1. hole in MgO under strains of +1% and −1%: PBEsol with a tuned U self-trapping energy 0.298 eV, hopping barrier 0.404 eV
2. h⁺ in Ga<sub>2</sub>O<sub>3</sub> (corundum) at +0.7% and 0% strain: HSE with exact exchange tuned to Koopmans' condition for each design self-trapping energy 0.698 eV, hopping barrier 0.111 eV, optical depth 2.28 eV, energy left once the hole has gone 0.000 eV
3. hole polaron in rutile-type SnO<sub>2</sub> strained by −1% and +1%: PBEsol with a tuned U self-trapping energy 0.156 eV, hopping barrier 0.390 eV, optical depth 1.52 eV
4. h⁺ in In<sub>2</sub>O<sub>3</sub> (corundum) at +2% and −3% strain: PBEsol+U self-trapping energy 0.998 eV, hopping barrier 0.435 eV, optical depth 2.35 eV
5. h⁺ in Al<sub>2</sub>O<sub>3</sub> (corundum) at −3% and 0% strain: HSE with exact exchange tuned to Koopmans' condition for each design self-trapping energy 0.575 eV, hopping barrier 0.141 eV, optical depth 2.31 eV, energy left once the hole has gone 0.000 eV